Computed values

At the r²SCAN level, monoclinic HfZrO4 (P21, No. 4) shows a volumetric mass density of 7.91 g/cm^3, an E_compound − E_competing phases of -5 meV per atom and a cohesive energy per atom of 7.67 eV atom⁻¹.
According to r²SCAN, monoclinic YNi3CuAl (P2/m, No. 10) has a mean atomic volume of 14.1 A^3/atom.
According to DD-r²SCANH with spin-orbit coupling, scheelite-type NaTcO4 has a calculated E_gap of 5.83 eV.
According to r²SCAN, cubic GdAlO3 (Pm-3m, No. 221) has a volumetric mass density of 7.58 g/cm^3, an E_compound − E_competing phases of 70 meV per atom and a cohesive energy per atom of 6.74 eV atom⁻¹. When GdAlO3 (perovskite, Pnma) is measured, the density is 7.44 g/cm³ (from unit-cell volume).
According to r²SCAN, trigonal CdZnNCl (P3m1, No. 156) has a calculated E_gap of 0.00 eV.
At the r²SCAN level, cubic MnAu2Zn (Fm-3m, No. 225) shows a volumetric mass density of 13.32 g/cm^3, an E_compound − E_competing phases of 9 meV per atom, a cohesive energy per atom of 3.17 eV atom⁻¹ and a DOS at E_F of 0.34 per eV per atom.
At the r²SCAN+rVV10 level, B2 RbBr shows a volumetric mass density of 4.06 g/cm^3, an E_compound − E_competing phases of -315 meV per atom and a cohesive energy per atom of 3.14 eV atom⁻¹. As measured, RbBr (Fm-3m) has a cohesive energy of 139.3 kcal/mol. As measured, RbBr (phase not stated) has a density of 3.404 g/cm³ (single crystal, 140 K).
According to r²SCAN+rVV10, Cs2Ra2V3F12 (R-3) has a calculated E_gap of 2.42 eV.